When Mg<sub>2</sub>InAl (#123) is calculated with r²SCAN, the C11 is 91.3 GPa, the C12 is 33.0 GPa, the C13 is 33.5 GPa, the C33 is 96.0 GPa, the C44 is 22.2 GPa and the C66 is 32.1 GPa.
We ran r²SCAN on LaCuZn2Al (Imm2) and found that its C44 is 53.8 GPa, its C55 is 49.5 GPa and its C66 is 20.3 GPa.